Computed values

Vacancy-assisted Cr migration in NiAl (Pm-3m) (Al sublattice, paired with V_Al, rich limits at the elemental references or the onset of spontaneous vacancy formation, other compounds not considered) was studied in RPBE on r2SCAN geometries (remark: the same calculation in r2SCAN missed its lab check; diffusion in real samples may be far faster), where its Q with thermal equilibrium vacancies (Ni-rich limit) equals 2.78 eV and its Q with thermal equilibrium vacancies (Al-rich limit) equals 3.82 eV.
Within harmonic transition-state theory on optB88-vdW//rev-vdW-DF2, the elementary step cyclo[CH(SiCl2)CHCHCHCH]* → cyclo[CH(SiCl)CHCHCHCH]* + Cl* on tetragonal MoSi2(110) with mixed Mo/Si termination (remark: the same calculation in rev-vdW-DF2 missed its lab check on barriers) is found to have a log10(kf/s⁻¹) at 200 °C of 12.2, a log10(kf/s⁻¹) at 300 °C of 12.3, a log10(kf/s⁻¹) at 400 °C of 12.4 and a log10 kb (s⁻¹ per site, unit coverages) at 300 °C of 11.7.